We ran r²SCAN on Sc6GaP2S3 (C2/m) and found that its Bader volume averaged over Sc sites is 10.9 Å^3, its Bader volume averaged over Ga sites is 28.0 Å^3, its Bader volume averaged over P sites is 26.9 Å^3 and its Bader volume averaged over S sites is 25.6 Å^3. When Pd2IrS2 (Ibam) is calculated with r²SCAN, the Bader volume averaged over Ir sites is 15.6 Å^3, the Bader volume averaged over Pd sites is 15.8 Å^3 and the Bader volume averaged over S sites is 15.6 Å^3. We ran r²SCAN on Y8P3Se4S (R-3m) and found that its Bader volume averaged over Y sites is 15.6 Å^3, its Bader volume averaged over P sites is 30.4 Å^3, its Bader volume averaged over Se sites is 32.1 Å^3 and its Bader volume averaged over S sites is 27.9 Å^3. We ran r²SCAN on YAu2ZnAl (I-4m2) and found that its Bader volume averaged over Y sites is 15.8 Å^3, its Bader volume averaged over Au sites is 28.8 Å^3, its Bader volume averaged over Zn sites is 14.7 Å^3 and its Bader volume averaged over Al sites is 8.9 Å^3. When Ca2Pd4GaSn3 (P-4m2) is calculated with r²SCAN, the Bader volume averaged over Ca sites is 14.9 Å^3, the Bader volume averaged over Pd sites is 23.8 Å^3, the Bader volume averaged over Ga sites is 18.3 Å^3 and the Bader volume averaged over Sn sites is 23.6 Å^3. We ran r²SCAN on Zr5Pb3Te (P63/mcm) and found that its Bader volume averaged over Zr sites is 17.9 Å^3, its Bader volume averaged over Pb sites is 31.2 Å^3 and its Bader volume averaged over Te sites is 26.8 Å^3. When Cu6Zn2Ge (P-1) is calculated with r²SCAN, the Bader volume averaged over Cu sites is 12.0 Å^3, the Bader volume averaged over Zn sites is 11.9 Å^3 and the Bader volume averaged over Ge sites is 15.1 Å^3. When TiO(SeO4) (C2/c) is calculated with r²SCAN, the Bader volume averaged over Ti sites is 7.0 Å^3, the Bader volume averaged over Se sites is 8.1 Å^3 and the Bader volume averaged over O sites is 15.4 Å^3. We ran r²SCAN on CaAg2Ge (Cm) and found that its Bader volume averaged over Ca sites is 14.2 Å^3, its Bader volume averaged over Ag sites is 23.4 Å^3 and its Bader volume averaged over Ge sites is 22.4 Å^3. We ran r²SCAN on Mn4Al11 (P-1) and found that its Bader volume averaged over Mn sites is 22.3 Å^3 and its Bader volume averaged over Al sites is 11.3 Å^3. When Ti3Ta4W2 (P-1) is calculated with r²SCAN, the Bader volume averaged over Ti sites is 11.5 Å^3, the Bader volume averaged over Ta sites is 18.9 Å^3 and the Bader volume averaged over W sites is 21.9 Å^3. When Ca2RuIrSi2 (P-4m2) is calculated with r²SCAN, the Bader volume averaged over Ca sites is 15.0 Å^3, the Bader volume averaged over Ru sites is 19.7 Å^3, the Bader volume averaged over Ir sites is 23.5 Å^3 and the Bader volume averaged over Si sites is 22.9 Å^3. When MoCoB (Pnma) is calculated with r²SCAN, the Bader volume averaged over Mo sites is 12.1 Å^3, the Bader volume averaged over Co sites is 9.7 Å^3 and the Bader volume averaged over B sites is 8.3 Å^3. When BaPdZn2Ga (P4/mmm) is calculated with r²SCAN, the Bader volume averaged over Ba sites is 28.6 Å^3, the Bader volume averaged over Pd sites is 22.4 Å^3, the Bader volume averaged over Zn sites is 21.1 Å^3 and the Bader volume averaged over Ga sites is 23.3 Å^3. When CoGe13Si17P (Pm) is calculated with r²SCAN, the Bader volume averaged over Co sites is 17.1 Å^3, the Bader volume averaged over Ge sites is 22.5 Å^3, the Bader volume averaged over Si sites is 19.5 Å^3 and the Bader volume averaged over P sites is 24.2 Å^3. We ran r²SCAN on Ag4BiP10 (R3m) and found that its Bader volume averaged over Ag sites is 21.8 Å^3, its Bader volume averaged over Bi sites is 27.0 Å^3 and its Bader volume averaged over P sites is 19.9 Å^3.